Formula & Symmetry & System & Method & Remark & Result \\
\hline
AgCrS2 & R3m & (11-20) facet, 3.5 Å film & DFT-PBEsol & - & highest spin magnetic moment among all atomic sites 2.807 Bohr magnetons \\
CsCrAsPTe7 & P1 & - & DFT-PBE & doubtful: the run may have ended in a false, metastable or unconverged electronic or spin state & highest spin magnetic moment among all atomic sites 1.102 Bohr magnetons; mixing energy relative to CsCrP2Te7 and CsCrAs2Te7 in the C2 structure 22.39 meV/atom \\
H2CrO2 & Cmc2_1 & ultrathin sheet, 1 layer & HSEsol & not the ground state & highest spin magnetic moment among all atomic sites 3.008 Bohr magnetons \\
Al2TaVO8 & Cm & neutral Al vacancy (site 1 of 2), 36-atom cell & DFT-PBEsol & - & highest spin magnetic moment among all atomic sites 0.487 Bohr magnetons \\